{"compound": "bare diamond(100) with an (2×1) reconstruction of symmetric dimers", "system": "reacted BCl3 (split into BCl2 (on C) and Cl (on C)), areal coverage of 0.99 per square nanometer", "method": "r2SCAN on r2SCAN+rVV10 geometries", "remark": "other products may be lower", "adsorbate-induced VL shift vs. the surface before adsorption [eV]": -0.11}
{"compound": "amorphous InGaZnO4 with 6.9 OH/nm²", "system": "band of the bend of OH bonded to Ga and In (the highest in wavenumber of 4 such; one mode per cell) at the reacting site before the step O-SiH2(NEt2)* + H2O → O-SiH2(OH)* + HNEt2 (earlier: SiH2(NEt2)2 binds at O-H and loses NEt2 as HNEt2), 1.2 nm² surface cell", "method": "r2SCAN+rVV10", "remark": "one small patch, and a learned potential made the glass", "band composition (share of the assigned motion) [%]": 64}
{"compound": "nitrogen-doped polar orthorhombic Hf0.5Zr0.5O2 (space group Pca2_1), N on 3.12% of anion sites, compensating V_O on 1.56% of O sites", "system": "(001) film, 0% biaxial strain, Hf16Zr16O61N2 SQS cell, homogeneous polarization switching with polar and spacer layers interchanged", "method": "HSE06 on r2SCAN+rVV10 geometries", "remark": "not checked against measurements", "polarization switching barrier [meV per formula unit]": 63.4}
{"compound": "zirconium adatom on free-standing monolayer hexagonal BN", "method": "r2SCAN+rVV10", "remark": "such values missed their lab check", "(+2/+1) double donor level above the valence band [eV]": -1.63, "(+2/+1) charge transition level relative to the vacuum level [eV]": -7.67, "(+1/0) donor level above the valence band [eV]": 1.92, "(+1/0) charge transition level relative to the vacuum level [eV]": -4.12}
{"compound": "gaseous NbCl5(NHMe2)", "system": "name: pentachloro(dimethylamine)niobium", "method": "G0W0@ωB97X-D3(BJ)//ωB97X-D3(BJ)", "remark": "not checked against measurements", "ionisation energy of occupied level 1, counted from the highest, degenerate levels grouped [eV]": 10.6, "ionisation energy of occupied level 2, counted from the highest, degenerate levels grouped [eV]": 11.2, "ionisation energy of occupied level 3, counted from the highest, degenerate levels grouped [eV]": 11.2, "ionisation energy of occupied level 4, counted from the highest, degenerate levels grouped [eV]": 12.2, "ionisation energy of occupied level 5, counted from the highest, degenerate levels grouped [eV]": 12.5, "ionisation energy of occupied level 6, counted from the highest, degenerate levels grouped [eV]": 13.1}
{"compound": "amorphous In-Ga-Zn-O (In:Ga:Zn = 2:1:2)", "system": "O atom (bonded to 1 In, 1 Ga and 1 Zn; 3.84 Å from the defect) at an O vacancy with one H 2.2 Å away (charge -1; as H on metal; the missing O was bonded to 1 In and 3 Zn; the metals nearest to the vacant site are Zn at 1.5 Å, In at 1.9 Å, Zn at 2.4 Å, Zn at 2.5 Å and Zn at 3.7 Å)", "method": "r²SCAN", "remark": "not checked against measurements; a learned potential made the glass; metals trap two of the electrons, and in HSE06 such forms are almost never as stable as charge +1; without the cell's charged background, about 0.2 eV higher per unit of positive charge; with the core hole its sign may differ", "O 1s XPS binding energy shift (initial-state approximation) referenced to the mean of all O sites in the defect-free film [eV]": -0.56, "O 1s binding energy shift without final-state effects, relative to the same atom in the absence of the defect [eV]": -0.02}
{"compound": "Mg-doped polar orthorhombic (Pca2_1) HfO2 with Mg on 3.12% of cation sites, compensating vacancies on 1.56% and uncompensated vacancies on 3.12% of the O sites", "system": "zero external stress, one Hf31MgO61 SQS supercell, one domain, index 1 for the long axis and 3 for the polar axis, pointing along P relative to fluorite", "method": "r2SCAN+rVV10", "remark": "not checked against measurements", "piezoelectric tensor element e33 [C/m2]": -1.49, "piezoelectric tensor element e31 [C/m2]": -1.38, "piezoelectric tensor element e32 [C/m2]": -1.34, "piezoelectric tensor element e15 [C/m2]": -0.22, "piezoelectric tensor element e24 [C/m2]": 0.59}
{"compound": "reaction Al(C2H5)(EtCp)* → Al(C2H5)* + (EtCp)* on Al/Ir-terminated IrAl(110)", "method": "harmonic transition-state theory on r2SCAN+rVV10//rev-vdW-DF2", "remark": "the same calculation in rev-vdW-DF2 missed its lab check on barriers; an adsorbate's ring lies on the surface, and has nearly left its metal", "log10(k_1/s⁻¹), forward step, T = 200 °C": 8.6, "log10(k_1/s⁻¹), forward step, T = 300 °C": 9.5, "log10(k_1/s⁻¹), forward step, T = 400 °C": 10.1}
{"compound": "Si0.5Ge0.5(100)-(2×1), with one H on each dimer atom", "system": "etch step H2O2(g) → H2O (near the surface, with no covalent bond to it) + O (on the site's neighbour Ge and a further Ge), with the surface's Ge-Ge parted (the first reaction of H2O2 near the Si-Ge back bond of (*Ge)(*GeH)(*Si)SiH), near the site: one Ge that starts bonded to Si at 2.40, Ge at 2.43, Ge at 2.45 and Ge at 2.45 Å, 1.22 nm² cell", "method": "RPBE//r2SCAN+rVV10", "remark": "not checked against measurements; one random arrangement of the alloy", "pre-reaction adsorption energy (negative = favorable) [eV]": 0.09}
{"compound": "MoF6* dissociation to MoF5* + F* over F-precovered (14.5 nm⁻²), Si-terminated tetragonal MoSi2(112)", "system": "supercell area of 1.24 nm²", "method": "harmonic transition-state theory on rev-vdW-DF2", "remark": "this method missed its lab check on clean surfaces' barriers; the surface itself rearranges; the layer rearranges into a lower form than its reference; it may split as it lands; the layer has a lower arrangement that the search missed; counts from the reactant's rearranged layer; the top may be too high, as its layer is in a higher form than the reactant's; may include a further rebuilding of the surface; no saddle was found on the path", "log10(k_1/s⁻¹), forward step, T = 200 °C": 10.7, "log10(k_1/s⁻¹), forward step, T = 300 °C": 11.1, "log10(k_1/s⁻¹), forward step, T = 400 °C": 11.5}
{"compound": "Ge vacancy near the SiO2/strained Si0.75Ge0.25(110) interface (in-plane lattice parameter of Si)", "system": "4.8 Å into Si0.75Ge0.25 from interface 1, local environment 1 Ge + 3 Si", "method": "HSE06", "remark": "one site in one model; the carrier is trapped on other atoms nearby; this method missed its lab check", "(-1/-2) charge transition level above the VBM of Si0.75Ge0.25 [eV]": 0.59, "thermodynamic transition level (-1/-2), energy below the conduction band edge of Si0.75Ge0.25 [eV]": 0.31, "defect level (-1/-2) above E_V of a-SiO2 [eV]": 4.41, "E_c − E(-1/-2), amorphous SiO2 [eV]": 3.06}
{"compound": "OH⁻ attack, with N(CH3)4⁺ present, on the B-O bond of the BSG cluster B(OH)F-OSi(OH)3 in water", "system": "with 3 extra waters treated explicitly, 1 mol L⁻¹ preassembled etchant, via an associative path other than the lowest path identified", "method": "LC-ωPBE-D3(BJ)/SMD//B3LYP-D4", "remark": "this method missed its lab check", "maximum Gibbs energy rise from the reactants or any minimum to a later transition state at 25 °C [kJ mol⁻¹]": 72.1}
{"compound": "Ti transport along the Σ9 (221) symmetric [1-10]-tilt grain boundary in face-centered cubic Al", "method": "RPBE", "remark": "the same calculation in r2SCAN missed its lab check", "Ti_Al–V_Al pair migration barrier along [1-10] [eV]": 1.13, "Ti_Al–V_Al pair migration barrier along [11-4] [eV]": 1.13, "Ti interstitial(cy) migration barrier along [1-10] [eV]": 0.63, "Ti interstitial(cy) migration barrier along [11-4] [eV]": 0.94}
{"compound": "Si(001)-(2×1) with its outermost layer of Ge, otherwise H-terminated", "system": "band of the symmetric Ge-Si stretch of Si bonded to two Ge (one mode per cell) at the reacting site after the step SiH2* → Si* + H2(g) (bridging the two atoms of one dimer (Ge and Ge)), 2.4 nm² surface cell", "method": "rev-vdW-DF2", "remark": "the product may have lower forms", "harmonic frequency [cm-1]": 369}
{"compound": "surface reaction Nb(CH3)3Cl2* + Si* ⟶ Nb(CH3)3Cl* + SiCl* over Si-terminated NbSi2(10-12) with 13.7 nm⁻² of preadsorbed Si", "system": "supercell area of 1.53 nm²", "method": "harmonic transition-state theory on r2SCAN+rVV10//rev-vdW-DF2", "remark": "the same calculation in rev-vdW-DF2 missed its lab check on clean surfaces' barriers; an adsorbed state may be short-lived; a ligand has nearly left the adsorbed molecule; the surface itself rearranges; the layer has a lower arrangement that the search missed; may be too fast, as any rise to the separated fragments isn't counted", "common logarithm of the rate constant of the forward reaction in s⁻¹ per site, at 200 °C and unit coverages": 2.5, "common logarithm of the rate constant of the forward reaction in s⁻¹ per site, at 300 °C and unit coverages": 4.2, "common logarithm of the rate constant of the forward reaction in s⁻¹ per site, at 400 °C and unit coverages": 5.4}
{"compound": "the aqueous cleavage of the Ga-O bond of GaF2(H2O)-OGa(OH)2(H2O) (a cluster model of Ga2O3) by water", "system": "3 further explicit waters, in pure water, hydrolysis", "method": "LC-ωPBE-D3(BJ)/SMD//B3LYP-D4", "remark": "this method missed its lab check; includes the metal's uptake of water; the metal may hold too few waters; forms with a further bridge, which can be much lower, were left out", "free energy of the product complex with respect to the isolated reactants at 25 °C [kJ mol⁻¹]": -9.4}
{"compound": "cubic Y2O3", "space_group": "Ia-3", "system": "Ge on Y's site next to Zr on Y's site, in its lowest form at each charge", "method": "HSE06", "remark": "not checked against measurements", "(-1/-2) double acceptor level above the valence band [eV]": 5.09, "∂(ε(-1/-2) − E_VBM)/∂P [meV/GPa]": 26, "linear pressure coefficient of E_CBM − ε(-1/-2) [meV/GPa]": 3}
{"compound": "quartz (O2Si)", "space_group": "P3221, no. 154", "system": "boron-zirconium pair (B_Si–Zr_Si), charge 0, spin 1/2, about C1 symmetry, nucleus: Zr with 5 O at 1.91 to 2.84 Å, part of the defect, 2.06 Å from the atom with the most spin", "method": "HSE06", "remark": "the isotropic part lacks core polarization", "Zr-91 spin-dipolar hyperfine constant A_dip (A∥ = A_iso + 2A_dip) [MHz]": -5.16}
{"compound": "clean rutile TiO2(110)", "system": "ordered monolayer of the thiol C11H24OS (R-SH → RS* + H*, R = 11-hydroxyundecyl, H* on a surface anion), grafting density 2.61 molecules/nm², 1 per simulation cell", "method": "r2SCAN+rVV10 on rev-vdW-DF2 geometries", "remark": "not checked against measurements; sensitive to the slab's thickness", "ΔE_rxn per molecule (vs uncoated surface + gas, negative if favourable) [eV]": -1.90}
{"compound": "gas-phase dissociative electron attachment e⁻ + InMe(NMe3) → In(NMe3)⁻ (as loosely held pieces) + CH3", "method": "B2GP-PLYP-D3(BJ)//ωB97X-D3(BJ)", "remark": "not checked against measurements; another form is lower in this method", "thermochemical threshold at 0 K [eV]": 2.32}
{"compound": "WC", "space_group": "P-6m2", "system": "In migration by the interstitial mechanism", "method": "r²SCAN", "remark": "not checked against measurements", "migration barrier within the (001) plane [eV]": 1.59, "transition-state solution energy of In, highest saddle, vs. elemental bulk In [eV]": 16.27, "true interstitial energy above the ground-state configuration on a host lattice site [eV]": 1.16, "activation energy for migration as a true interstitial, with no stop on a host atom's site [eV]": 3.13}
{"compound": "monoclinic O2Zr", "space_group": "P21/c, no. 14", "system": "germanium-nitrogen pair (Ge_Zr–N_O), ground-state structure at each charge state q", "method": "HSE06", "remark": "its two charges lie on unlike sites or axes; not checked against measurements", "(+1/-1) charge transition level above the VBM at -1.5% hydrostatic volume change [eV]": 2.232, "(+1/-1) charge transition level above the VBM at +1.5% hydrostatic volume change [eV]": 2.214, "defect level E(+1/-1) − E_v, uniaxially stressed along [100] to -1% strain [eV]": 2.267, "defect level E(+1/-1) − E_v, uniaxially stressed along [100] to +1% strain [eV]": 2.169}
{"compound": "dissociation of C4H5O5⁻ into H⁺ and C4H4O5²⁻ in water", "system": "ligand, in any protonation state: L-malate", "method": "ωB97M-V/SMD//B3LYP-D4 with 12 explicit outer waters", "remark": "the method's mean absolute error on like measurements is 1.1 log units", "acidity constant pK_a at 25 °C": 4.0, "standard Gibbs free energy of reaction at 25 °C [kJ mol⁻¹]": 22.8}
{"compound": "ligand-exchange intermediate for WHBr4(g) + BH3(g) → WH2Br3(g) + BH2Br(g)", "system": "multiplicity 2, with the old bond retained and the new bond formed", "method": "ωB97X-D3(BJ)", "W–Br distance (bond broken in the reaction) [Å]": 2.65, "MBO(W–Br) for the bond broken during the reaction": 0.48, "B–H distance (bond broken in the reaction) [Å]": 1.27, "MBO(B–H) for the bond broken during the reaction": 0.66, "W-H bond distance (bond that forms during the reaction) [Å]": 1.95, "Mayer bond order of the W–H bond formed in the reaction": 0.28}
{"compound": "sphalerite-type CdTe", "system": "substitutional germanium impurity at the cadmium site, μ_tot(q = +1) = 1 μB, μ_tot(q = 0) = 0 μB", "method": "r²SCAN", "remark": "such barriers missed their lab check, and real ones can be far lower", "classical activation energy for electron capture at charge +1, from the CC diagram [eV]": 0.15, "electron capture barrier from Marcus theory (initial charge state +1) [eV]": 0.17, "classical barrier for hole capture at charge state 0 (configuration-coordinate diagram) [eV]": 0.10, "non-radiative hole-capture barrier by Marcus theory, starting from charge state 0 [eV]": 0.07}
{"compound": "amorphous In-Ga-Zn-O (In:Ga:Zn = 5:1:6)", "system": "O atom (bonded to 3 In and 1 Zn; 3.22 Å from the defect) at an O vacancy holding one H (charge -1; as H on metal; the missing O was bonded to 2 In and 2 Zn; nearest metals Zn at 1.8 Å, In at 1.9 Å, In at 1.9 Å, Zn at 2.5 Å and Zn at 3.1 Å)", "method": "HSE06 on r2SCAN geometries", "remark": "such values missed their lab check; a learned potential made the glass; the structure isn't a minimum in HSE06; metals trap two of the electrons, and in HSE06 such forms are almost never as stable as charge +1", "¹⁷O quadrupolar coupling constant C_Q [MHz]": 2.52}
{"compound": "amorphous indium-zinc oxide (5:1 In:Zn)", "system": "O atom (bonded to 4 In at 2.17 to 2.30 Å), quenched structure 6, no defects", "method": "HSE06 on r2SCAN geometries", "remark": "such values missed their lab check; a learned potential made the glass", "¹⁷O quadrupolar coupling constant C_Q [MHz]": 3.71}
{"compound": "amorphous indium-gallium oxide (3:1 In:Ga)", "system": "O atom (bonded to 3 In and 1 Ga at 1.81 to 2.62 Å), quenched structure 5, no defects", "method": "r²SCAN", "remark": "such values missed their lab check; a learned potential made the glass; the sign means little, as η is near 1", "¹⁷O quadrupolar coupling constant C_Q [MHz]": 2.75, "EFG asymmetry parameter η": 0.99}
{"compound": "interstitial N at the coincidence interface of Si-terminated CoSi2(111) with N-terminated wurtzite AlN(000-1)", "system": "A = 1.10 nm² per solute, coincidence lattice of 9:13 surface meshes, azimuthal rotation 13.9°, AlN strained by 0.7% and 0.7%", "method": "r²SCAN", "remark": "not checked against measurements; an idealized interface, with no sites tried inside the AlN; the conductor would break within itself first", "free-surface segregation energy from its most stable form, which pushes one Co off its site into an interstice, in bulk CoSi2 (negative if bound) (solute on the CoSi2 fracture surface) [eV]": -1.43}
{"compound": "ZrS2 monolayer capped by SnSSe (Se-Sn-S from the bottom), with the cap layer shifted 5/6 of the long in-plane cell diagonal from AbC CaB stacking", "system": "bottom-up stacking notation with anions in capitals, lattice-matched by strain, the AbC AbC registry lies at 1/3", "method": "r2SCAN+rVV10", "remark": "not checked against measurements", "relative energy with respect to AbC AbC stacking [meV per unit cell]": 46.41, "vertical distance between the nearest atomic planes of adjacent layers [Å]": 3.452, "potential step ΔV (upper minus lower vacuum) [mV]": -226.0}
{"compound": "fully strained Si0.5Ge0.5 on Si(001)", "system": "Ge atom (bonded to 2 Si at 2.41 Å and 2 Ge at 2.58 to 2.81 Å; 2.0 Å from the defect's centre; 2.1 Å into the Si0.5Ge0.5 from the interface) at a Ge vacancy (charge -1; spin moment 1 μB; 0.7 Å into the Si0.5Ge0.5 from the interface) in a stack", "method": "HSE06", "remark": "one small model of the interface; includes a wider rearrangement of the stack; atoms move off their sites", "germanium partial atomic charge (IAO scheme, ground state) [e]": -0.02}
{"compound": "a bilayer of GaSe-type GaInS2 (S-In-Ga-S from the bottom) on GaSe in AbbA CbbC stacking", "system": "sites lettered from the bottom, anions in capitals, strained to a common lattice", "method": "optB86b-vdW", "remark": "not checked against measurements", "potential step ΔV (upper minus lower vacuum) [mV]": 253.8, "wavenumber of the rigid-layer shear mode [cm-1]": 14.5, "rigid-layer breathing mode frequency [cm-1]": 25.7}